Compound, Space group, Case, Theory, Remark, Result
LiPdH3, #191, -, r²SCAN, -, density ρ 4.16 g cm⁻³; cohesive energy 2.78 eV atom⁻¹; DOS at the Fermi level 0.079 per eV per atom
K3AgSe2, #167, -, r2SCAN+rVV10, -, density ρ 3.09 g cm⁻³; formation energy with respect to competing phases 7 meV atom⁻¹; cohesive energy 2.93 eV atom⁻¹
Li2Ni2TiO5, #12, -, r²SCAN, -, magnetic moment per atom 0.00 μ_B/atom
BaAl4O7, #163, gap: G0W0, "the Bethe-Salpeter equation (on r2SCAN's bands, from G0W0's gap)", -, computed first bright exciton energy (based on the G0W0 gap) 7.09 eV
KTlTe3, #15, "gap: own, wavelength: 2000, thickness: 500", r2SCAN+rVV10, -, birefringence (λ = 2000 nm) 2.058
Fe2Ge, #57, -, r²SCAN, -, mean atomic volume 12.7 Å3/atom
Rh2O3, #167, -, Boltzmann equation in PBEsol, -, PBEsol-BTE ⟨κ_lat⟩ at room temperature 62.49 W/m·K
CaLaH5, #109, -, r²SCAN, -, density ρ 3.67 g cm⁻³; formation energy with respect to competing phases 19 meV atom⁻¹; cohesive energy 3.19 eV atom⁻¹
Ra2AuBi, #225, carriers: holes, "a thermal average over PBEsol's bands (fitted to HSE06's, with spin-orbit coupling)", -, hole transport effective mass m*σ from HSE06 bands 0.312 m_e
MgRh4Ir4, #139, -, "r2SCAN, from the optical spectrum", -, conduction-electron plasma energy 3.62 eV
SbSeS, R3m, -, PBEsol, -, heat of formation -0.15 eV atom⁻¹
NaMgSb, #62, -, r2SCAN+rVV10, -, largest principal effective mass of holes 2.23 m_e; VB1–VB2 splitting at the VBM 0.19 eV; smallest splitting between the lowest and next conduction bands near the conduction band minimum 0.00 eV; minimum energy spacing between the highest and second-highest valence bands near the band edge 0.02 eV; averaged effective mass of the heavier carrier type (electron or hole) 0.59 m_e
La2ThBe3Si3, #193, -, r²SCAN, -, mean atomic volume 20.0 Å3/atom
Sr4Pt4GeP3, #187, -, r²SCAN, -, magnetic moment per atom 0.00 μ_B/atom
K2Mg3AgSb3, #189, -, r²SCAN, -, magnetic moment per atom 0.00 μ_B/atom
KNbSe2, P63/mmc, -, r²SCAN, -, heat of formation -1.18 eV atom⁻¹
Hf2NbHS6, #194, -, "r2SCAN+D4, averaged at 300 K", -, avg. mh* 0.50 m_e
MgHgCd, I4mm, "wavelength: 300, thickness: 10", "PBEsol, from the optical spectrum", -, conduction-electron plasma energy 6.87 eV
YTe2I, #63, -, "a learned potential, which relaxed it where DFT didn't", -, MLIP-relaxed volume 31.18 Å3/atom; ML-potential formation energy at its own relaxed geometry -1.035 eV atom⁻¹; ΔE_hull from MLFF-only structural relaxation 239 meV atom⁻¹
Nb4BAs3, #160, -, r²SCAN, -, computed Eg 0.00 eV
MgMn2F6, R-3, -, r2SCAN+U, the magnetic order is undecided, largest local moment 4.20 μB; Js 0.86 T; FM stabilisation energy against the most favourable competing order 0.1 meV per magnetic atom
CsAcSe2, #166, -, r2SCAN+rVV10, -, mean atomic volume 38.2 Å3/atom
RaNbVN4, #107, -, r²SCAN, -, mean atomic volume 16.1 Å3/atom
Rb3Au7, #65, -, r²SCAN, -, magnetic moment per atom 0.00 μ_B/atom